With DFT-r2SCAN, we obtain for Ar_i in β-yttrium fluoride a d_min(Ar–F), q = 0 of 2.62 Å, a d_min(Ar–F), q = -2 of 2.60 Å and a d_min(Ar–F), q = -4 of 2.63 Å.